LiCrSnF6 (space group P312, #149) | r2SCAN+U | opposite-spin valence band edge below the VBM: 0.37 eV | opposite-spin conduction band edge above the CBM: 0.93 eV